Calculated properties

With GGA-PBEsol, we obtain for La2AgAuO4 in P2 (2 + 2 superlattice) a hole effective mass m<sub>h</sub>* harmonically averaged over directions of 0.693 m_e.
Calculations on MgZnPN<sub>3</sub> in Cm, no. 8 (superlattice, 2/2 stacking) with r²SCAN yield a hole effective mass m<sub>h</sub>* harmonically averaged over directions of 1.851 m_e.
With HSE06, we obtain for BaSrSn2N4 in I-4 (1 + 1 superlattice) a hole effective mass m<sub>h</sub>* harmonically averaged over directions of 1.131 m_e.
With TASK, we obtain for Sr2H2O2ClBr in P3m1 a hole effective mass m<sub>h</sub>* harmonically averaged over directions of 1.738 m_e and a median optical excitation energy of 12.38 eV.
Calculations on cubic BAs with GGA-PBEsol yield a hole effective mass m<sub>h</sub>* harmonically averaged over directions of 0.233 m_e and a median optical excitation energy of 5.535 eV.
Calculations on MgMnMo2O8 in P-1 (2 + 2 superlattice) with r²SCAN (remark: not the ground state; doubtful) yield a hole effective mass m<sub>h</sub>* harmonically averaged over directions of 4.355 m_e.
With GGA-PBEsol, we obtain for SnS<sub>2</sub> in I-42d, no. 122 a hole effective mass m<sub>h</sub>* harmonically averaged over directions of 0.557 m_e.
Calculations on Ca<sub>2</sub>MgH<sub>6</sub> in P-3m1, no. 164 with GGA-PBEsol yield a hole effective mass m<sub>h</sub>* harmonically averaged over directions of 0.351 m_e, a shear modulus (VRH average) of 44.47 GPa, a Young's modulus E in the Hill approximation of 104.9 GPa, a C<sub>11</sub> of 107.9 GPa, a C<sub>12</sub> of 17.36 GPa and a C<sub>13</sub> of 32.76 GPa.